Within ωB97M-V//ωB97X-D3(BJ), the gas-phase protolysis WO2Cl2 + HBr → WO2BrCl + HCl (remark: this method missed its lab check on activation energies) is found to have a H(TS) − H(separated reactants) at 298 K on the singlet (S = 0) surface of 54.7 kJ/mol.

Within r2SCAN-D4//ωB97X-D3(BJ), ZrClI₃ + HI → ZrI₄ + HCl (gas-phase protonolysis) (remark: the same calculation in ωB97M-V missed its lab check on activation energies) is found to have a H(TS) − H(separated reactants) at 298 K on the singlet (S = 0) surface of 24.7 kJ/mol.

the gas-phase protolysis Ta(OH)Br4 + H2O → Ta(OH)2Br3 + HBr was studied in PW6B95-D3(BJ)//ωB97X-D3(BJ) (remark: the same calculation in ωB97M-V missed its lab check on activation energies), where its H(TS) − H(separated reactants) at 298 K on the singlet (S = 0) surface equals 4.2 kJ/mol.

Within r2SCAN-D4//ωB97X-D3(BJ), the gas-phase oxygen transfer Rh(acac) + N2O → RhO(acac) + N2 (acac: acetylacetonate) (remark: the same calculation in ωB97M-V missed its lab check on activation energies; a ground state's spin is unsure; a lower saddle may exist; a far lower saddle may exist) is found to have a ΔH‡ (298 K, triplet path, vs. separated reactants) of -34.5 kJ/mol.

the gas-phase protolysis VCl4 + HN(CH3)2 → V(N(CH3)2)Cl3 + HCl was studied in PW6B95-D3(BJ)//ωB97X-D3(BJ) (remark: the same calculation in ωB97M-V missed its lab check on activation energies), where its H(TS) − H(separated reactants) at 298 K on the doublet (S = 1/2) surface equals 25.4 kJ/mol.

the gas-phase reaction Ru(dmpd)2 + SiH(NH2)3 → RuH(dmpd) + Si(NH2)3(CH(C(CH2)(CH3))2) (second reactant: a molecular model of a hydride on nitride; surface modeled: silicon nitride; dmpd: 2,4-dimethylpentadienyl) was studied in r2SCAN-D4//ωB97X-D3(BJ) (remark: not checked against measurements; the saddle lies below the separated products; another of the model's groups binds in the highest saddle, which may lie too low), where its H(TS) − H(separated reactants) at 298 K on the singlet (S = 0) surface equals 158.0 kJ/mol.

Within ωB97M-V//ωB97X-D3(BJ), the gas-phase silylation Sc(Me-amd)Cp2 + SiH4 → Sc(SiH3)Cp2 + HMe-amd (HMe-amd: N,N'-dimethylacetamidine, Me-amd: N,N'-dimethylacetamidinate) (remark: not checked against measurements; the saddle lies below the separated products) is found to have a H(TS) − H(separated reactants) at 298 K on the singlet (S = 0) surface of 124.5 kJ/mol.

the gas-phase ligand exchange RhCl3 + SiH3N(CH3)2 → Rh(N(CH3)2)Cl2 + SiH3Cl was studied in PBE0-D3(BJ)//ωB97X-D3(BJ) (remark: not checked against measurements; a ground state's spin is unsure), where its ΔH‡ (298 K, triplet path, vs. separated reactants) equals -73.6 kJ/mol.

Within ωB97M-V//PBE0-D3(BJ), the gas-phase reaction Zn(C2H5)2 → ZnH(C2H5) + C2H4 (remark: this method missed its lab check on main-group barriers) is found to have an activation enthalpy at 298 K (one step) of 187.7 kJ/mol.

Within ωB97M-V//ωB97X-D3(BJ), the gas-phase reaction MoH2Cp2 + Si(OH)(CH3)(OSiH3)2 → MoH(OSi(CH3)(OSiH3)2)Cp2 + H2 (second reactant: a molecular model of a silanol beside a methyl; surface modeled: a low-k organosilicate) (remark: not checked against measurements) is found to have a H(TS) − H(separated reactants) at 298 K on the singlet (S = 0) surface of 161.5 kJ/mol.

the gas-phase oxidative addition CuCp + SiH2Cl2 → Cu(SiH2Cl)CpCl was studied in r2SCAN-D4//ωB97X-D3(BJ) (remark: the same calculation in ωB97M-V missed its lab check on activation energies), where its H(TS) − H(separated reactants) at 298 K on the singlet (S = 0) surface equals -96.6 kJ/mol.

the gas-phase oxidative addition TaHCp2 + CH3OH → TaH2(CH3O)Cp2 was studied in ωB97M-V//ωB97X-D3(BJ) (remark: this method missed its lab check on activation energies; strong spin-orbit coupling is left out), where its H(TS) − H(separated reactants) at 298 K on the singlet (S = 0) surface equals 3.6 kJ/mol.